Computed values

Ni9FeNb2 (P4/mmm, no. 123), in the Zr2FeNi9 lattice / DFT (PBEsol) / net magnetic moment 0.4 μB per atom
L12 TiAl3 (Pm-3m), -3% uniaxial strain along [110], other dimensions held / DFT (r2SCAN) / lowest optical phonon at the zone centre (negative if imaginary) 278.5 cm⁻¹
Pb4HgSSe4 (I4/m, no. 87) / hybrid DFT (HSE06) / computed smallest direct gap 1.328 eV
SnSSe (I2_12_12_1, no. 24) / optB88-vdW (remark: doubtful: it relaxed to a cell whose proportions differ from the given one's by over 8%) / hole mass (harmonic mean over directions) 0.475 m_e
Cs4RbAuO2Te (P4/mmm), on the lattice of Cs4RbAuO2Se / hybrid DFT (HSE06) (remark: doubtful) / mean electron effective mass 0.86 electron masses
InLuC3N6 (R3, no. 146) / DFT (r2SCAN) / mean electron effective mass 0.67 electron masses
NbMnS4 (P2/m, no. 10) / HSE06+D3(BJ) (remark: doubtful: it includes the strain energy of another functional's geometry) / formation energy -0.9 eV per atom
Ga4AlAs2Sb3 (Imm2), +1% biaxial strain in the (100) plane / hybrid DFT (HSE06) / volume 27 Å³ per atom
Cs2GeCl3Br (I4mm, no. 107), in the Cs2SnCl3Br lattice / WC / computed band gap 1.7 eV
Ga5Ir2Ba (Immm, no. 71) / DFT-LDA / density of states within about 0.2 eV of the Fermi level 0.423 states/eV per atom
Ru4WTi5 (P4/mmm, no. 123), at p = 2 GPa / DFT (r2SCAN) / volume 15 Å³ per atom
Li4Au5 (I4/mmm, no. 139) / DFT (PBEsol) / volume 16 Å³ per atom